First-principles data

Compound & Symmetry & Theory & Result \\
\hline
berryite Ag$_{2}$Pb$_{3}$Bi$_{7}$Cu$_{3}$S$_{16}$ & - & r2SCAN & Ag 4d PDOS per atom integrated over occupied states 9.8; band center ε_4d − E$_{VBM}$ of occupied Ag states -3.86 eV; Pb 6s PDOS per atom integrated over occupied states 1.9; band center ε_6s − E$_{VBM}$ of occupied Pb states -7.99 eV; Pb 6p PDOS per atom integrated over occupied states 1.5; Bi 6s PDOS per atom integrated over occupied states 2.0 \\
Tl$_{2}$YUS$_{4}$ & P2/m & r²SCAN+rVV10 & average Tl Bader charge 0.59 e; average Y Bader charge 1.99 e; average U Bader charge 1.93 e; average S Bader charge -1.28 e \\